Simulation summary

## gallium zinc oxide (amorphous, 5 Ga per 1 Zn), O atom (bonded to 3 Ga; 3.98 Å from the defect) at interstitial H (charge -1; as a hydroxyl; nearest metals Zn at 2.5 Å, Ga at 2.5 Å, Zn at 2.6 Å, Ga at 2.8 Å and Ga at 3.0 Å)
DFT (r2SCAN) results
remark: such values missed their lab check; a learned potential made the glass; metals trap two of the electrons
C_Q(¹⁷O): 5.39 MHz
η (EFG): 0.08

## amorphous In-Ga oxide (In:Ga = 1:5), O atom (bonded to 1 In and 2 Ga; 3.10 Å from the defect) at interstitial H (charge -1; as a hydroxyl; nearest metals Ga at 2.2 Å, Ga at 2.4 Å, In at 2.7 Å, In at 3.0 Å and Ga at 3.2 Å)
LAK on r2SCAN geometries results
remark: such values missed their lab check; a learned potential made the glass; metals trap two of the electrons, and in HSE06 such forms are almost never as stable as charge +1; includes a lasting rearrangement of the glass
C_Q(¹⁷O): 5.52 MHz

## indium zinc oxide (amorphous, 1 In per 2 Zn), O atom (bonded to 4 Zn at 1.92 to 2.04 Å), quenched structure 6, no defects
r2SCAN with semicore states results
remark: such values missed their lab check; a learned potential made the glass
C_Q(¹⁷O): 4.66 MHz

## amorphous Ga-Zn oxide (Ga:Zn = 1:5), O atom (bonded to 1 Ga and 3 Zn; to 1 Ga and 2 Zn without the defect; 3.15 Å from the defect) at interstitial H (charge -1; as a hydroxyl; nearest metals Zn at 2.2 Å, Zn at 2.4 Å, Zn at 2.4 Å, Zn at 2.4 Å and Zn at 2.8 Å)
HSE06 on r2SCAN geometries results
remark: such values missed their lab check; a learned potential made the glass; it may ionize in a larger cell; metals trap two of the electrons, and in HSE06 such forms are almost never as stable as charge +1; includes a lasting rearrangement of the glass
C_Q(¹⁷O): 3.36 MHz

## gallium zinc oxide (amorphous, 2 Ga per 1 Zn), O atom (bonded to 3 Ga; to 2 Ga and 1 Zn without the defect; 1.93 Å from the defect) at an O vacancy (charge 0; the missing O was bonded to 3 Ga; nearest metals Ga at 1.5 Å, Ga at 1.9 Å, Ga at 2.2 Å, Ga at 3.1 Å and Zn at 3.4 Å)
DFT (r2SCAN) results
remark: such values missed their lab check; a learned potential made the glass; includes a lasting rearrangement of the glass
C_Q(¹⁷O): 5.44 MHz
η (EFG): 0.66

## indium zinc oxide (amorphous, 5 In per 1 Zn), O atom (bonded to 3 In and 1 Zn; 3.11 Å from the defect) at interstitial H (charge -1; as H on metal; nearest metals In at 1.7 Å, In at 1.8 Å, In at 2.7 Å, Zn at 3.4 Å and Zn at 3.6 Å)
DFT (r2SCAN) results
remark: such values missed their lab check; a learned potential made the glass; usually not the lowest form at this charge; the sign means little, as η is near 1
C_Q(¹⁷O): 1.18 MHz
η (EFG): 0.94

## gallium zinc oxide (amorphous, 1 Ga per 1 Zn), O atom (bonded to 1 Ga and 2 Zn; 2.41 Å from the defect) at an O vacancy with one H 2.4 Å away (charge -1; as H on metal; the missing O was bonded to 1 Ga and 2 Zn; the metals nearest to the vacant site are Ga at 1.4 Å, Zn at 1.6 Å, Zn at 1.7 Å, Ga at 3.3 Å and Ga at 3.4 Å)
DFT (r2SCAN) results
remark: such values missed their lab check; a learned potential made the glass; metals trap two of the electrons
C_Q(¹⁷O): 4.36 MHz
η (EFG): 0.89

## amorphous 1:3:2 indium-gallium-zinc oxide, O atom (bonded to 1 In and 2 Ga; 3.77 Å from the defect) at an O vacancy holding one H (charge -1; as H on metal; the missing O was bonded to 2 Ga and 1 Zn; nearest metals Ga at 1.5 Å, Ga at 1.6 Å, Zn at 2.0 Å, Ga at 3.5 Å and Zn at 3.5 Å)
DFT (r2SCAN) results
remark: such values missed their lab check; a learned potential made the glass; metals trap two of the electrons, and in HSE06 such forms are almost never as stable as charge +1
C_Q(¹⁷O): 5.05 MHz
η (EFG): 0.78